Simulation summary

At the r²SCAN ΔSCF on r²SCAN+rVV10 geometries level, a surface Hf atom (bonded to 3 O and 4 F, and to N of the adsorbate; 2.6 Å below the adsorbate-free surface's top heavy atom) beside intact adsorbed Hf(NMe2)4 on amorphous HfO2 with 6.7 F per nm² (coverage 0.84 per nm²) (remark: its lab check passed, but had no case like this; one small patch, and a learned potential made the glass; the surface is metastable, as it has a lower form; its calibration, in a metal, may not carry over; less sure for a transition metal in a compound) shows a Hf 4f7/2 core-level binding energy (CLBE, from the surface's pre-adsorption vacuum level, aligned to one measured peak) of 22.49 eV.